Simulation summary

Q: What does DFT (PBEsol) give for CuAu-ordered AlGaN2 (4 GPa)?
A: The volume per atom is 11 Å^3/atom.

Task: estimate the evGW0@r²SCAN result for the calcium gold arsenide Ca2AuAs (space group #160).
Answer: calculated direct gap Eg,dir 1.071 eV

Q: What does r²SCAN+D4 give for ZnCdO2 (space group P4/mmm) (+3.6% uniaxial strain along [001])?
A: The volume per atom is 12 Å^3/atom.

Q: What does HSE06+D3(BJ) give for ZnSe2C2O6F6 (space group #148)?
A: The bulk modulus B is 13 GPa.

Task: estimate the mBEEF result for TaNbMoAu (space group F-43m).
Answer: volume per atom 17 Å^3/atom

Task: estimate the r2SCAN meta-GGA result for Cu2Ca2AsSb (space group #187) (-1.2% biaxial strain parallel to (10-10)).
Answer: unit-cell edge length c 7.996 angstrom, density ρ 5.257 g/cm3, mean NN distance 2.689 angstrom, shortest Sb nearest-neighbour distance 2.476 angstrom, longest Sb bond length in the first coordination shell 2.483 angstrom and out-of-plane strain normal to (10-10) 0.633 %

Task: estimate the DD-r²SCANH result for ZrHf2SSe5 (space group #8) (+2% biaxial strain in (001), no Poisson relaxation).
Answer: calculated E_gap 1.6 eV

Q: What does r2SCAN meta-GGA give for CaCu2GeTe4 (space group #121) (-1.6% biaxial strain parallel to (100)) (remark: without LO-TO splitting)?
A: The maximum zone-center phonon frequency (no LO-TO splitting) is 227 cm⁻¹.